Simulation summary

- Cd₃SeTe₂ (space group I4̄m2), (100) face, 9.0 Å film: HSE06@PBE theoretical smallest direct gap 2.007 eV
- GeSb2Se2Te2 (space group R3m), sheet, 2 layers: HSE03 theoretical smallest direct gap 0.242 eV
- TlBiSeTe (space group R3m): PBEsol theoretical smallest direct gap 0.161 eV
- 4H-ZnS, (112̄0) face, 9.5 Å film: PBEsol theoretical smallest direct gap 2.543 eV; vs experimental value: bulk ZnS (4H, P63mc): band gap = 3.85 eV